DFT results

Mn cluster with 6 atoms on Ag(111), most stable of the structures adsorbed flat
functional: r²SCAN+rVV10
shortest Mn-Mn distance within the cluster: 2.67 Å
shortest distance to a surface Ag atom: 2.70 Å
net Bader charge on the cluster: 1.99 e
net Hirshfeld spin moment on the cluster: 0.0 μB
adhesion energy against the free cluster frozen in this shape (positive if bound): 9.20 eV

ferroelectric LiTaO3, substitutional Ba impurity at the Ta site, under the most favourable growth conditions for the dopant, Δμ_Ba = -5.92 eV and Δμ_Ta = -8.51 eV relative to the elemental phases
functional: r²SCAN with HSE06 band edges
remark: not converged with the cell's size; not checked against measurements
formation energy with Fermi level at valence band top (charge +3): 2.53 eV
formation energy with Fermi level at valence band top (charge +2): 4.13 eV
formation energy with Fermi level at valence band top (charge +1): 5.57 eV
formation energy with Fermi level at valence band top (charge 0): 7.26 eV
formation energy with Fermi level at valence band top (charge -1): 8.71 eV
formation energy with Fermi level at valence band top (charge -3): 12.94 eV

interstitial hydrogen in amorphous indium gallium tin oxide (In:Ga:Sn = 4:1:1), sample-averaged
functional: DD-PBE0 + transition-state theory with r²SCAN prefactors
remark: a learned potential made the glass; the activation energy is too high, to judge by measurements on In-Ga-Zn oxides
activation energy of the defect's diffusivity (charge +1, 100 to 400 °C): 1.36 eV

wurtzite AlN, pair made of a N interstitial and a substitutional Zr impurity at the Al site, charge +1, spin 1/2, about C1 symmetry, nucleus: Al with 4 N at 1.79 to 1.86 Å, 1.79 Å from the atom with the most spin
functional: DD-PBE0 on HSE06 geometries
remark: the isotropic part lacks core polarization
isotropic ²⁷Al hyperfine coupling a: -13.9 MHz
axial ²⁷Al hyperfine coupling b (A∥ = a + 2b): 1.38 MHz

Ni (Fm-3m), (401) surface, unreconstructed, vicinal to (100)
functional: r²SCAN+rVV10 on rescaled PBEsol geometries
remark: not checked against measurements
surface energy: 3.0 J/m²
expt.: Ni (Fm-3m): mean surface energy = 2.28 J/m² (solid-vapor surface)

oxygen-transfer redox reaction IrH(PF3)3(g) + N2O(g) → IrH(O)(PF3)3(g) + N2(g)
functional: transition-state theory with Eckart tunneling on ωB97M-V//ωB97X-D3(BJ)
remark: this method missed its lab check on rates; needs a change of spin, so may be far slower; strong spin-orbit coupling is left out; a far lower saddle may exist
log10 of the rate constant in cm³ molecule⁻¹ s⁻¹ (100 °C, singlet path, high-pressure limit): -35.3
log10 of the rate constant in cm³ molecule⁻¹ s⁻¹ (200 °C, singlet path, high-pressure limit): -30.8
log10 of the rate constant in cm³ molecule⁻¹ s⁻¹ (300 °C, singlet path, high-pressure limit): -27.8
log10 of the rate constant in cm³ molecule⁻¹ s⁻¹ (400 °C, singlet path, high-pressure limit): -25.6

zircon-type ZrSiO4, pair made of a substitutional Al impurity at the Si site and a substitutional Al impurity at the Si site, spin-1/2 center with charge -1, near-Cs symmetry
functional: HSE06
remark: this charge is never the stable one
net spin on all the Al atoms: -0.01 electrons
net spin on all the O atoms: 1.03 electrons
net spin on all the Si atoms: 0.00 electrons
net spin on all the Zr atoms: -0.02 electrons

a shorted capacitor of polar (Pca21) Hf0.5Zr0.5O2 (111) between Ir(111) electrodes, 6 cation planes thick, ordered alloy, fcc Ir strained to fit the film, abrupt single-domain model, polarization counted from cubic fluorite, with 1 O added for each outermost cation at its top interface, polarized away from the top interface
functional: r²SCAN+rVV10
remark: not checked against measurements
out-of-plane zero-field polarization of the structure in the film's middle (counted from cubic fluorite): 19.6 μC/cm²
electric displacement field in the film's middle: 16.6 μC/cm²
out-of-plane strain in the film's middle (relative to the bulk at the same in-plane lattice): 0.3 %
mean out-of-plane polar cation-anion offset in the bulk: 0.17 Å

bulk GaP (F-43m) in which 1.56% of the phosphorus sites are occupied by germanium (impurity density 3.9×10²⁰ cm⁻³), regularly spaced neutral dopants, constrained to the pristine r2SCAN cell, no SO coupling
functional: LAK on r²SCAN geometries
remark: not checked against measurements; its carriers are neither clearly free nor bound
shift of the conduction band edge on doping (aligned at the host's cores): 0.023 eV
spectral weight kept by the conduction band edge: 99 %
share of the conduction band edge on Ge: 0.3 %

indium zinc oxide (amorphous, 1 In per 3 Zn), O atom (neighbours Zn at 1.90 Å (which has 4 O), Zn at 1.95 Å (4 O), Zn at 2.01 Å (4 O), In at 2.16 Å (5 O)), pristine structure from quench run 7
functional: r²SCAN ΔSCF
remark: not checked against measurements; a learned potential made the glass
core-level O 1s binding-energy shift (relative to its element's mean in the defect-free film): 0.25 eV

bilayer PbCl2 of CdI2 type with parallel layers in AbC/AbC stacking, stacking order: bottom → top, anions: uppercase
functional: optB86b-vdW
remark: not checked against measurements
valence band maximum relative to the vacuum above: -7.383 eV
conduction band minimum relative to the vacuum above: -4.464 eV

V_O + S near the interface of a-HfO2 on a-In2O3, in the amorphous HfO2, 0.0 Å away from interface 1
functional: r²SCAN
remark: one site in one model; one charge is only metastable; the glass itself may hold the carrier; the defect moves or rebonds away from this site; includes a wider rearrangement of the stack; an unsure charge correction; its depth differs with its charge; the same calculation in HSE06 missed its lab check
transition level above valence band of amorphous In2O3 (+6/+5): 1.71 eV
transition level above valence band of amorphous In2O3 (+5/+4): -0.07 eV

zinc-blende ZnSe (F-43m), Au on Zn's site, net spin 2 μB at charge +1 and 1 μB at charge 0
functional: DD-r²SCAN
remark: such values missed their lab check
effective phonon energy (charge +1, along the +1/0 configuration coordinate): 7 meV
relaxation energy (charge 0, from the geometry of charge +1): 0.19 eV
Huang Rhys factor (charge 0, from the geometry of charge +1): 22
effective phonon energy (charge 0, along the +1/0 configuration coordinate): 6 meV
emission width at 0 K (electron capture at charge +1): 0.11 eV

sinoite (Si2N2O), substitutional Cr impurity at the Si site, charge +1, spin 1/2, about C1 symmetry, nucleus: N with 1 Cr at 1.75 Å and 2 Si at 1.77 Å, 1.75 Å from the atom with the most spin
functional: HSE06
isotropic ¹⁴N hyperfine coupling a: -11.5 MHz
axial ¹⁴N hyperfine coupling b (A∥ = a + 2b): -5.70 MHz
quadrupole coupling eQVzz/h of ¹⁴N: 0.44 MHz
field-gradient asymmetry η: 0.35
net spin on the atom (in its Voronoi cell): -0.100 electrons
net s spin on the atom (in its PAW sphere): -0.005 electrons

reaction Ru(C2H5)Cp(CO)2* → Ru(cyclo[CCHCHCHCH])(C2H5)(CO)2* + H* on Ru(10-15) precovered with 8.9 CO per nm², 1.69 nm² of surface per periodic cell
functional: RPBE//rev-vdW-DF2
remark: the barrier may be far too high, as the path may not begin at the reactant's lowest pose; it binds differently on the clean surface
energy of the transition state less that on the clean surface, both relative to the gas: 3.55 eV

Ru1 Ti1 (Pm-3m), vacancy-mediated Mg diffusion, substituting for Ru, as a complex with a vacant Ru site
functional: optB86b-vdW on r²SCAN geometries
remark: not checked against measurements; an upper bound; activation energies built on it missed their lab check
migration barrier (in all three dimensions): 4.06 eV
top of the highest hop in which the guest moves (above the lowest guest-vacancy pair): 3.26 eV

B3 AlAs, pair made of a substitutional Te impurity at the As site and a substitutional C impurity at the As site, charge 0, Cs symmetry, local vibrational mode: the 2nd highest of 13 found about its light atoms
functional: PBEsol at r²SCAN's lattice
remark: further local modes may be missing
harmonic wavenumber (64-site cell, one k-point): 618 cm-1

amorphous InGaZnO4 with 6.9 OH per nm², band of the bend of OH bonded to two Zn (the higher in wavenumber of 2 such; one mode per cell) at the reacting site after the step O-H* + O-AlMe2* → (O)2AlMe* + CH4 (earlier: AlMe3 monomer binds at O-H and loses Me as CH4), 1.2 nm² cell
functional: rev-vdW-DF2
remark: not checked against measurements; one small patch, and a learned potential made the glass; the product may have lower forms
infrared intensity (per cell, field normal to the surface): 4.8 km/mol

Nb1 Si2 (P6222), W interstitial defect
functional: r²SCAN
remark: not checked against measurements
solution energy (against bulk W): 5.19 eV

the reaction CHCHCCH* → C2H2* + CHC* on Ir(100)
functional: r²SCAN+rVV10//rev-vdW-DF2
remark: the same calculation in rev-vdW-DF2 missed its lab check
activation barrier from the adsorbed reactant: 1.23 eV

α-cristobalite SiO2(101) surface with 4.9 single silanol groups per nm², band of the umbrella of CH3 bonded to Si (3 modes per cell) at the reacting site before the step O-SiMe3* + BCl3 → O-BCl2* + SiMe3Cl (earlier: SiMe3(NMe2) binds at O-H and loses NMe2 as HNMe2), cell covering 1.6 square nanometres
functional: GGA-PBEsol
remark: such values missed their lab check in r2SCAN+rVV10
harmonic wavenumber (intensity-weighted mean): 1216 cm-1

Fe (Im-3m), (100) cleavage through a layer of substitutional Sb on Fe sites, Sb coverage 3.22 atoms nm⁻² or 1 per 4 primitive 1×1 cells, no net cell charge, cleavage through a 1.39 Å interlayer gap
functional: GGA-PBEsol
remark: not checked against measurements
relaxed work of separation (both faces together): 4.76 J/m²

HfO2/SiO2 gate stack on Si0.5Ge0.5(001) biaxially strained to Si, added O atom (bonded to 1 H at 0.96 Å and 1 Si at 1.64 Å with an angle of 118°; 0.3 Å into the amorphous SiO2 from the Si0.5Ge0.5/SiO2 interface at the channel's upper face) at a Si dangling bond (backed by one Ge, one O and one Si) with added OH (charge 0; 0.2 Å into the amorphous SiO2 from the Si0.5Ge0.5/SiO2 interface at the channel's upper face) in a stack
functional: r²SCAN ΔSCF on HSE06 geometries
remark: atoms' shifts narrowly missed their lab check; one small model of the interface; the alloy is an ordered stand-in
core-level O 1s binding-energy shift (relative to the mean line inside the amorphous SiO2 on the channel's upper face without the defect): -0.51 eV

monoclinic HfO2 (P21/c), Hg on Hf's site, charge -3, spin 1/2, about C1 symmetry, nucleus: Hg with 6 O at 2.28 to 2.59 Å, part of the defect and with the most spin
functional: HSE06
remark: this charge is never the stable one
net spin on the atom (in its Voronoi cell): 0.456 electrons
net s spin on the atom (in its PAW sphere): 0.412 electrons
net p spin on the atom (in its PAW sphere): 0.010 electrons
net d spin on the atom (in its PAW sphere): 0.004 electrons